Simulation summary

At the PET-OMat-S (machine-learned potential) level, a neutral vacant C site (site 1 of 3) in monoclinic C5Hf4Nb in No. 12 (30-atom cell, from the pure elements) shows a ΔEf of 1.2 eV. At the vdW-DF2 level, monoclinic Ge5Sn in No. 11 shows an average DOS within approximately ±0.4 eV of the Fermi level of 0.071 states/eV per atom. According to TM, the orthorhombic ScTi3 (001) surface in No. 63 (9.3 Å film) has an average DOS within approximately ±0.2 eV of the Fermi level of 1.541 states/eV per atom. According to r²SCAN+rVV10, the tetragonal Cl4Cs2O2Ru (100) surface in No. 139 (14.5 Å film) has an E_vac − E_CBM of 5.3 eV. At the SevenNet-l3i5 (machine-learned potential) level, tetragonal Ag2CuSe4Sn in No. 121 (remark: without LO-TO splitting) shows a maximum zone-center phonon frequency (no LO-TO splitting) of 201 cm⁻¹. According to r2SCAN meta-GGA, trigonal CoCs2FS2 in No. 164 (remark: doubtful: a label or description may not fit the structure that was computed) has an average electron effective mass of 1.03 mₑ. At the HSE06 hybrid DFT level, ScNbCo2Sb2 in Pmn21 shows a calculated width of the largest electronic gap close to EF of 1.209 eV and a calculated occupied-unoccupied gap of 1.209 eV. At the PET-OMat-S (machine-learned potential) level, substitutional In on the Si site (5-fold site) in orthorhombic Ca2GeSi3Zn4 in No. 21 (1 in 9) shows a substitutional energy of 0.5 eV. According to PET-OMat-S (machine-learned potential), substitutional La on the Sm site in rhombohedral S2SmTl in No. 166 (1 in 7) has a substitutional energy of -0.2 eV. According to r²SCAN+rVV10, the tetragonal KNa2O4V (100) surface in No. 121 (5.7 Å film) has a surface energy γ of 0.6 J/m². At the r2SCAN meta-GGA level, the neutral O self-interstitial in triclinic CuO7Rb4Si2 in No. 2 (28-atom cell) shows a net spin magnetization integrated over the cell of 2 μB and a maximum site-projected spin moment of 0.618 μB. At the optB88-vdW level, substitutional Ga on the Sn site in trigonal AuPd2SbSn in No. 156 (1 in 6) shows an average DOS within approximately ±0.4 eV of the Fermi level of 0.392 states/eV per atom.